First-principles data

r2SCAN+rVV10 run on Cu3Nb4S8 (P2/m) finished: magnetic moment per atom = 0.00 μB/atom